Simulation summary

* Sr2Ca3Zn2 (P-1), neutral Ca vacancy (4-fold site), 35-atom cell, from the pure elements: DFT (PBEsol) defect formation energy 1.2 eV